crystal	case	theory	remark	shortest bond length Sn-N [Å]	longest bond length Sn-N [Å]	height above the adsorbate-free surface's top heavy atom [Å]
Si(100)-(2×1), with one F on each dimer atom	Sn atom (bonded to 4 N) of intact adsorbed Sn(NMe2)4, coverage 0.85 per nm²	r2SCAN+rVV10	at best metastable, as a reacted form is lower	2.00	2.29	2.3